Simulation summary

cubic Sr (strontium) [Im-3m, No. 229], +1.6% (001) biaxial strain, out-of-plane dimension fixed / PBEsol+D3(BJ) / density of states within about 0.2 eV of the Fermi level: 1.198 states/eV per atom
orthorhombic CuSSe [Pca2_1, No. 29] / GGA-PBE / lattice constant a: 6.006 Å / lattice constant b: 6.017 Å / lattice constant c: 6.010 Å / density: 5.339 g/cm³ / mean distance to the nearest neighbour: 2.288 Å / shortest distance from Se to its first shell of neighbours: 2.211 Å